First-principles data

formula & space group & system & method & remark & result \\
\hline
wurtzite GaN & P6$_3$mc, #186 & Au$_\text{Ga}$, charge 0, spin 1, about Cs symmetry, nucleus: Ga with 4 N at 1.93 to 1.95 Å, 3.32 Å from the atom with the most spin, mean of 2 alike & HSE06 & the ground state is unsure; the sign means little, as η is near 1 & ⁶⁹Ga quadrupole coupling constant 5.43 MHz; quadrupolar asymmetry parameter η$_Q$ 0.96 \\
beta-Ga$_2$O$_3$ & - & Br$_\text{O}$, charge +2, spin 1/2, on the O site with 3 Ga at a mean 1.91 Å, about C1 symmetry, nucleus: Ga with 6 O at 1.90 to 2.08 Å, 2.08 Å from the atom with the most spin & HSE06 & this charge is never the stable one & ⁶⁹Ga quadrupole coupling constant 13.8 MHz; quadrupolar asymmetry parameter η$_Q$ 0.13; spin density integrated over the atom's Voronoi cell -0.005 electrons; s-orbital spin population in the atom's PAW sphere -0.002 electrons; local p-channel spin population (PAW-sphere projection) -0.004 electrons; integrated d spin density inside the atomic PAW sphere -0.001 electrons \\